DFT results

| Compound | Symmetry | Theory | Rigidity modulus [GPa] | Young's modulus (Y) [GPa] |
|---|---|---|---|---|
| tetragonal zirconium tantalum nitride ZrTa$_{2}$N | P4/nmm | r²SCAN | 82 | 219 |
| CdTa2O6 | Pbcn | r²SCAN+rVV10 | 62 | 165 |
| tetragonal copper magnesium tin sulfide | I-42m | r²SCAN+rVV10 | 26 | 69 |
| tetragonal InPS$_{4}$ | I-4 | r²SCAN+rVV10 | 14 | 37 |
| orthorhombic intermetallic La$_{3}$Cu$_{4}$Sn$_{4}$ | Immm | r²SCAN | 46 | 116 |
| orthorhombic Sr$_{2}$BN$_{2}$F | Pnma | r²SCAN | 22 | 61 |
| Hf36ZrSi17C18 | P-6m2 | r²SCAN | 108 | 266 |
| monoclinic neodymium diselenide | P2$_{1}$/c | r²SCAN | 39 | 99 |
| orthorhombic intermetallic GdPd | Cmcm | r²SCAN | 23 | 64 |
| hexagonal scandium indium nitride Sc$_{2}$InN | P6$_{3}$/mmc | r²SCAN | 75 | 184 |
| orthorhombic Bi$_{3}$TlO$_{4}$Cl$_{2}$ | Amm2 | r²SCAN+rVV10 | 23 | 60 |
| tetragonal magnesium cadmium zinc sulfide Mg$_{2}$CdZnS$_{4}$ | I-42m | r²SCAN+rVV10 | 22 | 59 |
| tetragonal hafnium antimonide Hf$_{5}$Sb$_{9}$ | P4/n | r²SCAN | 50 | 128 |
| tetragonal Ga$_{2}$ZnSiAs$_{4}$ | I-42m | r²SCAN | 48 | 119 |
| orthorhombic Sn$_{8}$FeCd$_{7}$Cu$_{16}$Te$_{16}$S$_{16}$ | Fmm2 | r²SCAN+rVV10 | 22 | 58 |
| CsCl-type PdY | - | r²SCAN | 34 | 92 |